{"compound": "Sc₃CoAu₂", "space_group": "P4/mmm, tetragonal", "system": "Sc_Co× center, 24-atom cell, from the pure elements", "method": "BEEF-vdW", "remark": "doubtful: it includes the strain energy of another functional's geometry", "defect formation enthalpy ΔHf [eV]": 2.2}
{"compound": "Nb₂B₃(001)", "space_group": "Cmcm, orthorhombic", "system": "6.2 Å film", "method": "r2SCAN meta-GGA", "N(E) within ~0.2 eV of EF [states/eV per atom]": 0.347}
{"compound": "V₁₂AuGa₃", "space_group": "Pmmm, orthorhombic", "system": "Au_Ga× center (site 1 of 2), 32-atom cell", "method": "DFT (PBEsol)", "N(E) within ~0.4 eV of EF [states/eV per atom]": 1.310}
{"compound": "Ni₄Au₂Sn₇", "space_group": "C2/m, monoclinic", "method": "vdW-DF3-opt1", "N(E) within ~0.4 eV of EF [states/eV per atom]": 0.392}